Simulation summary

NH adsorbate on the Co/Si-terminated CoSi(100) facet by r²SCAN+rVV10//rev-vdW-DF2 (remark: the same calculation in rev-vdW-DF2 missed its lab check; the slab's lower magnetic state isn't used) -> E_form using NH3 gas and H2 gas as references -0.10 eV
RuSi (space group Pm-3m), randomly placed interstitial O atoms, 11.8 per 100 lattice sites by r²SCAN on PBEsol geometries (remark: many defects may have changed form on relaxing; a cell changed shape, which a film might not allow) -> g(EF), electronic density of states per atom at the Fermi level 0.22 states/(eV atom)
the gas-phase dissociative ionization e⁻ + SnCl3(NCO) → SnCl2(NCO) + Cl⁺ + 2 e⁻ by B2GP-PLYP-D3(BJ)//ωB97X-D3(BJ) (remark: not checked against measurements) -> 0 K thermochemical threshold energy 16.42 eV
gas-phase dissociative electron attachment e⁻ + Ti(NH2)2(NMe2)2 → Ti(NH2)2(NMe2)⁻ + NMe2 by PBE0-D3(BJ)//ωB97X-D3(BJ) (remark: not checked against measurements; a ground state's spin is unsure) -> 0 K thermochemical threshold energy 3.27 eV
Ti(OMe)4 adsorbed on hydroxylated α-Al2O3(0001), with 15.3 bridging OH per nm², coverage 0.73 per nm², intact by r²SCAN+rVV10 -> net QTAIM charge of the adsorbate -0.01 e, ΔE_vac on adsorption -0.18 eV
low-density amorphous InGaZnO4 (5.24 g/cm³), In atom (bonded to 5 O at 2.04 to 2.35 Å), defect-free, quenched sample 7 by r²SCAN with semicore states (remark: such values missed their lab check, which had only other elements; a learned potential made the glass) -> C_Q(¹¹⁵In) 250 MHz
an antiparallel bilayer of HfSe2 in AbC CbA stacking, at -4% biaxial strain, sites lettered from the bottom, anions in capitals by r²SCAN+rVV10 (remark: not checked against measurements) -> total energy relative to the AbC AcB stacking 67.00 meV per unit cell, interlayer gap Δz between the interfacial atomic planes 3.696 angstrom
tetragonal WSi2 (space group I4/mmm), r2SCAN structure by HSE06 -> ballistic conductance per unit area across the (001) plane 0.119 ×10¹⁵ S/m², ballistic conductance per unit area across the (100) plane 0.120 ×10¹⁵ S/m², ballistic conductance per unit area across the (110) plane 0.124 ×10¹⁵ S/m², ballistic conductance per unit area across the (101) plane 0.134 ×10¹⁵ S/m², ballistic conductance per unit area across the (111) plane 0.129 ×10¹⁵ S/m²